First-principles data

formula	space group	case	theory	remark	energy of substitution [eV]
tetragonal Mn2FeCoN4	I-4, #82	Co-site Cd (CdCo), 1 in 4	HSE06	-	1.65
monoclinic Hf2ZrSnSe8	P2/m, #10	Se-site S (SSe) (site 2 of 4), 1 in 16	MACE-MPA-0 (machine-learned potential)	doubtful: it includes the strain energy of another functional's geometry	-0.23
trigonal Sr3HfGe2O9	P-3m1, #164	O-site Se (SeO) (next to 1 Ge and 1 Hf), 1 in 27	r2SCAN	-	5.99
orthorhombic La2Pt3NiSi4	C222, #21	Si-site As (AsSi) (site 2 of 3), 1 in 12	r²SCAN+SOC	doubtful: it includes the strain energy of another functional's geometry	0.54
Zn2SiO4-V	-	Si-site Ga (GaSi), 1 in 4	BEEF-vdW	doubtful: it includes the strain energy of another functional's geometry	4.10
tetragonal FePd6In	P4/mmm, #123	In-site Tl (TlIn), 1 in 4	PBEsol	-	0.98
cubic Pd3TlH	Pm-3m, #221	Tl-site Pb (PbTl), 1 in 7	PBEsol	-	-0.05
trigonal Hf3NbS8	P-3m1, #164	S-site Br (BrS) (site 3 of 4), 1 in 24	PET-OMat-S (machine-learned potential)	doubtful: it includes the strain energy of another functional's geometry	0.13
orthorhombic Sr3Ca5	Cmmm, #65	Ca-site Na (NaCa) (site 2 of 3), 1 in 20	HSE06	doubtful: it includes the strain energy of another functional's geometry	0.19
K2TlInO4	P2/m	Sn substituting for In, 1 in 4	HSE06	-	0.44
triclinic Pb3SSe2	P-1, #2	Se-site As (AsSe) (site 1 of 2), 1 in 8	SevenNet-0 (machine-learned potential)	-	1.22
orthorhombic ScNbO4	Pnc2, #30	Nb-site Ge (GeNb), 1 in 8	PET-OMat-S+D3(BJ) (machine-learned potential)	-	4.43
hexagonal SrZn5	P6/mmm, #191	Zn-site Ga (GaZn) (6-fold site), 1 in 30	r²SCAN+SOC	doubtful: it includes the strain energy of another functional's geometry	-0.08
Rb2LiInF6	Fm-3m	K substituting for Rb, 1 in 8	r2SCAN	-	0.00
monoclinic Y2Rh3Sn5	P2_1, #4	Sn-site Cd (CdSn) (site 5 of 5), 1 in 20	r2SCAN	-	1.04
Rb2AuCl	R-3m	S substituting for Cl, 1 in 7	r²SCAN+D4	-	3.33
ilmenite-type ZnGeO3	-	Ge-site Nb (NbGe), 1 in 8	PBEsol	-	-1.32
SC16 GaAs	-	Ga-site vanadium, 1 in 16	HSE06	doubtful: it includes the strain energy of another functional's geometry	-0.03
tetragonal Ca4BiTe2Br	I4/mmm, #139	Te-site Sb (SbTe), 1 in 10	N12	doubtful: it includes the strain energy of another functional's geometry	1.93
hexagonal Au3Ag2Bi3	P6_3/mcm, #193	Ag-site Cd (CdAg), 1 in 8	r2SCAN	-	-0.21
rhombohedral GaS	R-3m, #166	Ga-site Sc (ScGa), 1 in 14	r²SCAN+D3(BJ)-ATM	-	-1.34
triclinic Pb6STe5	P-1, #2	Pb-site Ga (GaPb) (next to 1 S and 5 Te), 1 in 12	r2SCAN	-	0.97
chalcopyrite ZnGeAs2	-	Ge-site Cr (CrGe), 1 in 8	r2SCAN	-	0.79
orthorhombic Pb5CdS3Se3	Pmm2, #25	S-site Cl (ClS) (site 1 of 3), 1 in 6	PBEsol	-	-0.19